Task: estimate the r²SCAN+rVV10 result for the reaction O(surface) + Cl2(g) → 2 Cl(surface) + 1/2 O2(g) on anatase TiO₂(101) after O-to-Cl exchange of 5.2 O atoms/nm² (2 Cl per O removed), starting from the clean surface (1.16 nm² cell) (remark: not checked against measurements).
Answer: mean reaction energy (from zero up to this coverage) -0.17 eV

Task: estimate the r²SCAN+rVV10 result for one Zn atom on free-standing monolayer 1H-MoS2 with a 21.8° tilt boundary of pentagons and heptagons, with S-S bonds (at the transition state for passing through) (remark: the saddle is unconfirmed).
Answer: distance from the sheet's mid-plane 2.91 Å, Bader charge of Zn 0.67 e, Hirshfeld moment of Zn 0.52 μB, net spin moment 0 μB, shortest Zn-S distance 2.46 Å and deformation energy of the sheet 0.29 eV

Q: What does harmonic transition-state theory on r²SCAN+rVV10//rev-vdW-DF2 give for the reaction HF* → F* + H* on Co/Si-terminated CoSi(100) (remark: the same calculation in rev-vdW-DF2 missed its lab check on barriers; the slab's lower magnetic state isn't used)?
A: The log10 of the forward rate constant in s⁻¹ (200 °C) is 7.3, the log10 of the forward rate constant in s⁻¹ (300 °C) is 8.0, the log10 of the forward rate constant in s⁻¹ (400 °C) is 8.6, the log10 of the backward rate constant in s⁻¹ (300 °C, per site at unit coverages) is -1.4 and the log10 of the reaction probability per collision from the gas (300 °C) is -2.8.

Q: What does RPBE on rescaled r²SCAN geometries give for N trapped at a vacancy of Ru in RuAl (Pm-3m) (N next to 2 Al and 3 Ru, including the vacancy's formation, N taken from NH3 with release of H2, removed Ru referred to the pure element) (remark: not checked against measurements)?
A: The solution energy (without zero-point energy) is 3.09 eV and the solution energy (with zero-point energy from r2SCAN) is 2.69 eV.

Q: What does r²SCAN+rVV10 give for ferroelectric orthorhombic (Pca2_1) ZrO₂ with 4.69% uncompensated oxygen vacancies (per O site) (stress-free, Zr32O61 cell, single domain, axis 1 the long one and 3 along the polarization as counted from fluorite) (remark: not checked against measurements)?
A: The elastic constant C44 is 87 GPa, the elastic constant C55 is 90 GPa and the elastic constant C66 is 127 GPa.

Q: What does LC-ωPBE-D3(BJ)/SMD//B3LYP-D4 give for the aqueous cleavage of the Si-N bond of Si(NH2)3-N(SiH3)2 (a cluster model of silicon nitride) by acetic acid (3 further explicit waters, etchant at 1 mol/L, associative path) (remark: this method missed its lab check; the change with temperature is unreliable; probably overstates the barrier, as another protonated group would leave first; ωB97M-V's Si-N barriers are far below those from measured etch rates)?
A: The log10 of the Eyring rate per bond in s⁻¹ (80 °C, 1 mol/L of etchant) is -3.8.

Task: estimate the r²SCAN+rVV10 result for the reaction GaCH3(g) → GaCH3* (adsorption of a growth species) on hydrogen-covered GaP(001)-(2×2) surface (one H on each dimer, 1.18 nm² cell) (remark: not checked against measurements).
Answer: adsorption energy (negative if bound) -0.91 eV

Q: What does rev-vdW-DF2 on r²SCAN+rVV10 geometries give for one H2 molecule in organosilicate glass (SiCOH) with one methyl group to three Si (modelled as Si30C10O55H30) (at one cell's bottleneck, centred 2.11 Å from the nearest atom of the undisturbed glass, closest contact H to H 2.25 Å) (remark: not checked against measurements; the glass is a bond-switching model; the top is approximate, as no saddle converged)?
A: The barrier to permeation (highest point of the easiest path through the glass, relative to the free gas) is 0.17 eV and the barrier to diffusion (highest point of the easiest path through the glass, relative to the lowest site) is 0.30 eV.

Q: What does a collision-limit estimate on ωB97M(2)//PBE0-D3(BJ) give for the gas-phase reaction BCl2(OEt) → BCl2 + OEt (remark: not checked against measurements)?
A: The log10 of an upper bound on the high-pressure rate constant in s⁻¹ (200 °C) is -43.4, the log10 of an upper bound on the high-pressure rate constant in s⁻¹ (300 °C) is -32.4 and the log10 of an upper bound on the high-pressure rate constant in s⁻¹ (400 °C) is -24.6.

Q: What does HSE06 on r²SCAN+rVV10 geometries give for TiO₂ in the α-PbO₂ structure with 5 Ti replaced by Sn in a cell of 8 formula units (one quasi-random cell, stress-free, space group P1) (remark: not checked against measurements; the α-PbO2-type cell's phonons weren't tested)?
A: The calculated band gap is 4.44 eV.

Task: estimate the r²SCAN+rVV10 result for the reaction Si-O + NH3 → Si-NH2 + H-O of one molecule with one Si-O bond in MgSiO₃ glass (at one 1.65 Å bond picked for a low transition state, with the attacked Si bonded to 4 O, and the leaving O to 1 Si and 2 Mg at angles of 93° and 113° to the bond, with the molecule beside it, before it reacts) (remark: a learned potential made the glass; other bonds change too).
Answer: Bader charge of the attacked Si 3.21 e, Bader charge of the leaving O -1.64 e, Bader charge of the molecule's N -1.41 e and Bader charge of the transferred H 0.43 e

Q: What does detailed balance with unit sticking on rev-vdW-DF2 give for CH3 adsorbed on Si-terminated C49-TiSi2(021) (axes a < c < b) (remark: this method missed its lab check on binding energies)?
A: The log10 of the desorption rate constant in s⁻¹ (200 °C) is -11.0, the log10 of the desorption rate constant in s⁻¹ (300 °C) is -6.2 and the log10 of the desorption rate constant in s⁻¹ (400 °C) is -2.9.

Task: estimate the r2SCAN meta-GGA result for Pd replacing Cu at the peak of the γ-surface path for a 1/2[11̄0] displacement on (110) in Cu (Fm3̄m, No. 225).
Answer: Bader charge of Pd (on the site nearest the fault plane) -0.38 e, distance from Pd to its nearest atom (on the site nearest the fault plane) 2.41 Å, Bader charge of Pd (far from the fault) -0.42 e, distance from Pd to its nearest atom (far from the fault) 2.57 Å and relaxation volume (far from the fault) 4.0 Å³

Q: What does r²SCAN+rVV10 give for fluorine-terminated rutile SnO₂(110) (terminal F: 4.7 nm⁻², bridging F: 4.7 nm⁻²) after O → 2 F substitution at 0.8 sites/nm² (1.29 nm² cell) (remark: a rebuilt layer, which a real surface needn't reach; sensitive to the slab's thickness)?
A: The highest occupied level of the slab's upper half (relative to vacuum) is -9.35 eV and the lowest unoccupied level of the slab's upper half (relative to vacuum) is -7.51 eV.

Task: estimate the r2SCAN meta-GGA result for an O atom (bonded to 2 In and 2 Zn; 3.84 Å from the defect) at interstitial H (charge -1; as a hydroxyl; nearest metals Zn at 2.3 Å, Ga at 2.5 Å, Zn at 2.6 Å, In at 2.8 Å and Zn at 2.9 Å) in a-InGaZnO (In:Ga:Zn = 4:2:3) (remark: not checked against measurements; a learned potential made the glass; it may ionize in a larger cell; metals trap two of the electrons, and in HSE06 such forms are almost never as stable as charge +1; includes a lasting rearrangement of the glass; without the cell's charged background, about 0.2 eV higher per unit of positive charge; with the core hole its sign may differ).
Answer: initial-state O 1s binding-energy shift (relative to its element's mean in the defect-free film) 0.26 eV and initial-state O 1s binding-energy shift (relative to the same atom without the defect) 0.00 eV

Q: What does PBEsol (partly with r²SCAN force constants) + T-matrix and Boltzmann transport give for the point defect Fᵢ in wurtzite GaN (charge -1, no free-carrier scattering, 1e20 defects/cm³, averaged over directions) (remark: the same calculation in r2SCAN missed its lab check on dopants that give free carriers; the defect's scattering is probably a little low)?
A: The reduction of the lattice thermal conductivity at 300 K is 31 % and the added thermal resistivity at 300 K is 2.0 m K/kW.

Task: estimate the HSE06 on r²SCAN geometries result for Si (Fd3̄m, No. 227) (in tension along [221], other stresses relaxed) (remark: the same calculation in r2SCAN missed its lab check).
Answer: ideal tensile strength (estimated at r2SCAN's peak strain) 23.4 GPa

Q: What does r²SCAN+rVV10//rev-vdW-DF2 give for CH₂CC* dissociation into CH₂C* and C* on the Al-terminated Al₃Ti(110) surface (remark: not checked against measurements)?
A: The reaction energy (each species adsorbed separately) is 0.52 eV.

Q: What does HSE06 on r²SCAN geometries give for a Zn atom (bonded to 4 O; 3.78 Å from the defect) at an O vacancy holding one H (charge -1; as H on metal; the missing O was bonded to 2 In and 2 Zn; nearest metals Zn at 1.5 Å, In at 2.1 Å, In at 2.2 Å, Zn at 2.4 Å and In at 3.4 Å) in a-InGaZnO (In:Ga:Zn = 2:1:1) (remark: such values missed their lab check; a learned potential made the glass; it may ionize in a larger cell; metals trap two of the electrons, and in HSE06 such forms are almost never as stable as charge +1)?
A: The quadrupole coupling C_Q of ⁶⁷Zn is -14.0 MHz.

Q: What does r²SCAN+rVV10//rev-vdW-DF2 give for the decomposition of adsorbed SiI₃N(C(CH₃)(NCH₃))(CH₃) to adsorbed N,N'-dimethylacetamidinate and adsorbed SiI₃ over the Ni/Si-terminated (111) surface of NiSi (Me-amd: N,N'-dimethylacetamidinate) (remark: not checked against measurements; a lower, chelated state may have been missed)?
A: The reaction energy (each species adsorbed separately) is -2.08 eV.

Task: estimate the r2SCAN meta-GGA result for an O vacancy (charge +1; the missing O was bonded to 3 Ga; nearest metals Ga at 1.8 Å, Ga at 1.9 Å, Ga at 2.2 Å, Ga at 3.4 Å and Ga at 3.5 Å) in Ga₂O₃ in the amorphous phase (remark: not checked against measurements; a learned potential made the glass; this form is never the stable one in HSE06).
Answer: standard deviation of the whole ESR pattern from In, Ga and H hyperfine splittings 100.5 mT, standard deviation of the whole ESR pattern from In, Ga and H hyperfine splittings (without the nucleus that adds most) 8.2 mT and participation ratio of the spin (as a share of a cell of about 180 atoms) 0.028

Task: estimate the DFT-LDA result for Al₀.₆₇Sc₀.₃₃N, layered hexagonal, buckling suppressed by constraint, Lu dopant on 12.5% of cation sites (stress-free, one quasi-random Al26Sc16Lu6N48 cell) (remark: not checked against measurements).
Answer: energy relative to the wurtzite phase 32.7 meV per formula unit

Task: estimate the HSE06 hybrid DFT result for interstitial H in a non-crystalline In-Ga-Zn mixed oxide (In:Ga:Zn = 1:1:4 by moles of metal) (156-atom sample no. 1) (remark: a learned potential made the glass; the activation energy is too high, to judge by measurements).
Answer: long-range migration barrier from the deepest site (charge +1) 1.22 eV

Task: estimate the r2SCAN meta-GGA result for CaCu5-type SrCu₅ (r2SCAN structure).
Answer: ballistic conductance per area (across the (0001) plane) 0.852 ×10¹⁵ S/m², ballistic conductance per area (across the (10-10) plane) 0.560 ×10¹⁵ S/m², ballistic conductance per area (across the (11-20) plane) 0.584 ×10¹⁵ S/m² and ballistic conductance per area (across the (10-11) plane) 0.794 ×10¹⁵ S/m²